Computed values

HISS gives P on N's site next to a vacancy of Ga in wurtzite GaN (P63mc) (net spin 1 μB at charge 0 and 0 μB at charge -1) (remark: the same atoms are lower as another defect; it has rearranged away from the named sites; the carrier changes its orbital on the way; one vibration describes it poorly; such barriers missed their lab check, and real ones can be far lower) a classical activation energy for electron capture at charge 0, from the CC diagram of 0.84 eV, an electron capture barrier from Marcus theory (initial charge state 0) of 0.27 eV and a Marcus barrier for hole capture in charge state -1 of 0.59 eV.